Ag₄SbTe₄ (space group C2/m) was studied in r2SCAN+rVV10, where its closest Ag–Te contact distance equals 2.76 Å and its closest Sb–Te contact distance equals 3.06 Å.
the sodium cerium manganese sulfide Na₃Ce₂MnS₆ (space group C2/m) was studied in r2SCAN, where its closest Mn–S contact distance equals 2.68 Å, its closest Ce–S contact distance equals 2.77 Å and its closest Na–S contact distance equals 2.88 Å.
the cerium palladium phosphide Ce₆Pd₆P₁₇ (space group I4̄3m) was studied in r2SCAN, where its minimum P–P interatomic distance equals 2.20 Å, its closest Pd–P contact distance equals 2.35 Å and its closest Ce–P contact distance equals 2.96 Å.
LaTeCl (space group Pnma) was studied in r2SCAN+rVV10, where its closest La–Cl contact distance equals 3.00 Å and its closest La–Te contact distance equals 3.31 Å.
C₁₀H₈CoN₁₄ (space group C2/c) was studied in r2SCAN+rVV10, where its closest N–H contact distance equals 1.01 Å, its closest C–H contact distance equals 1.08 Å, its closest C–N contact distance equals 1.16 Å, its minimum N–N interatomic distance equals 1.32 Å and its closest Co–N contact distance equals 2.05 Å.
La3CuIn3Ge2 (space group P-62m) was studied in r2SCAN, where its closest Cu–In contact distance equals 2.85 Å, its closest In–Ge contact distance equals 2.99 Å and its closest La–Cu contact distance equals 3.07 Å.
the Ca-Rh-In-Sn compound Ca₂Rh₂In₃Sn (space group Cm) was studied in r2SCAN, where its closest Rh–Sn contact distance equals 2.71 Å, its closest Rh–In contact distance equals 2.74 Å and its closest Ca–Rh contact distance equals 2.91 Å.
the Ti-Mo-Pt compound TiMoPt₂ (space group P4/mmm) was studied in r2SCAN, where its minimum Pt–Pt interatomic distance equals 2.74 Å and its closest Ti–Mo contact distance equals 2.74 Å.
RbHoSeS (space group R3m) was studied in r2SCAN+rVV10, where its closest Ho–S contact distance equals 2.76 Å, its closest Ho–Se contact distance equals 2.85 Å and its closest Rb–S contact distance equals 3.32 Å.
the Ru-Zn-Al compound Ru₃ZnAl₄ (space group P4/mmm) was studied in r2SCAN, where its closest Ru–Al contact distance equals 2.54 Å and its closest Zn–Al contact distance equals 2.66 Å.
Within r2SCAN, the scandium gold silicide Sc₂AuSi₂ (space group P4/mbm) is found to have a minimum Si–Si interatomic distance of 2.35 Å, a closest Au–Si contact distance of 2.57 Å and a closest Sc–Si contact distance of 2.76 Å.
Within r2SCAN, VIr5Ga4 (space group P4/mmm) is found to have a closest Ir–Ga contact distance of 2.62 Å and a closest V–Ir contact distance of 2.68 Å.
Ca3Sn2S7 (space group Ima2) was studied in r2SCAN+rVV10, where its closest Sn–S contact distance equals 2.34 Å and its closest Ca–S contact distance equals 2.76 Å.
the platinum germanide Pt₅Ge (space group C2/m) was studied in r2SCAN, where its closest Pt–Ge contact distance equals 2.57 Å and its minimum Pt–Pt interatomic distance equals 2.71 Å.
the Ta-Fe-Ni-Pt compound Ta₃Fe₇NiPt (space group P3m1) was studied in r2SCAN, where its minimum Fe–Fe interatomic distance equals 2.36 Å, its closest Fe–Ni contact distance equals 2.42 Å, its closest Ta–Fe contact distance equals 2.77 Å, its closest Fe–Pt contact distance equals 2.81 Å and its closest Ta–Ni contact distance equals 2.81 Å.
the iron cobalt gallium germanide Fe₄Co₈Ga₃Ge (space group R3̄m) was studied in r2SCAN, where its closest Co–Ge contact distance equals 2.43 Å, its closest Fe–Co contact distance equals 2.43 Å and its closest Co–Ga contact distance equals 2.46 Å.
Within r2SCAN, MgRhZn6 (space group P6/mmm) is found to have a minimum Zn–Zn interatomic distance of 2.50 Å and a closest Mg–Rh contact distance of 2.74 Å.
the strontium yttrium sulfide SrYS₂ (space group P4/mmm) was studied in r2SCAN, where its closest Sr–S contact distance equals 2.88 Å and its closest Y–S contact distance equals 2.88 Å.
Within r2SCAN, the Ba-Ag-Au compound Ba₁₂Ag₂Au₅ (space group C2/m) is found to have a minimum Ag–Ag interatomic distance of 2.92 Å, a closest Ba–Au contact distance of 3.18 Å and a closest Ba–Ag contact distance of 3.32 Å.
Within r2SCAN, the Mg-Pd-Pt compound MgPd₂Pt₄ (space group C2/m) is found to have a closest Mg–Pd contact distance of 2.74 Å and a minimum Pt–Pt interatomic distance of 2.75 Å.
C14H11NO4S (space group P-1) was studied in r2SCAN+rVV10, where its closest C–H contact distance equals 1.08 Å, its closest C–N contact distance equals 1.29 Å, its closest C–O contact distance equals 1.32 Å, its minimum C–C interatomic distance equals 1.38 Å and its closest O–S contact distance equals 1.44 Å.
C₁₈H₈Mn₂O₆ (space group P2₁/c) was studied in r2SCAN+rVV10, where its closest H–C contact distance equals 1.08 Å, its closest C–O contact distance equals 1.15 Å, its minimum C–C interatomic distance equals 1.21 Å and its closest Mn–C contact distance equals 1.77 Å.
Within r2SCAN+rVV10, Cs₃SbS₄ (space group Pnma) is found to have a closest Sb–S contact distance of 2.34 Å and a closest Cs–S contact distance of 3.38 Å.
U3TiGe5 (space group P63/mcm) was studied in r2SCAN, where its closest Ti–Ge contact distance equals 2.65 Å, its minimum Ge–Ge interatomic distance equals 2.87 Å and its closest U–Ge contact distance equals 2.93 Å.
La₃RhPdPtSn₃ (space group P6̄) was studied in r2SCAN, where its closest Rh–Sn contact distance equals 2.80 Å, its closest Pd–Sn contact distance equals 2.95 Å, its closest Pt–Sn contact distance equals 2.98 Å and its closest La–Pt contact distance equals 3.10 Å.
Within r2SCAN+U, BeMnSi₂O₆ (space group C2/c) is found to have a closest Si–O contact distance of 1.61 Å, a closest Be–O contact distance of 1.63 Å and a closest Mn–O contact distance of 2.10 Å.
Within r2SCAN, the tantalum vanadium phosphide TaVP₄ (space group Cm) is found to have a minimum P–P interatomic distance of 2.21 Å, a closest V–P contact distance of 2.44 Å and a closest Ta–P contact distance of 2.56 Å.
NaLiMn(CO₃)(PO₄) (space group P2₁) was studied in r2SCAN+U, where its closest C–O contact distance equals 1.25 Å, its closest P–O contact distance equals 1.53 Å, its closest Li–O contact distance equals 1.91 Å, its closest Mn–O contact distance equals 1.91 Å and its closest Na–O contact distance equals 2.25 Å.
Within r2SCAN+rVV10, ZrI₂Br (space group Ama2) is found to have a closest Zr–Br contact distance of 2.72 Å and a closest Zr–I contact distance of 2.90 Å.
Within r2SCAN, MAX-phase Sc₂GaC is found to have a closest Sc–C contact distance of 2.27 Å and a closest Sc–Ga contact distance of 3.08 Å.
the sodium mercury palladium oxide Na₃Hg₂PdO₆ (space group C2/m) was studied in r2SCAN, where its closest Pd–O contact distance equals 2.02 Å, its closest Hg–O contact distance equals 2.25 Å and its closest Na–O contact distance equals 2.30 Å.
the calcium cadmium bromide CaCd₂Br₆ (space group C2/m) was studied in r2SCAN+rVV10, where its closest Cd–Br contact distance equals 2.78 Å and its closest Ca–Br contact distance equals 2.87 Å.